First-principles data

Mg4Rh7As6 (space group Im-3m) | revTPSS | formation energy: -0.66 eV atom⁻¹
Ti4WGe3 (space group I4/mcm), (111) surface | r²SCAN | vacuum work function: 4.25 eV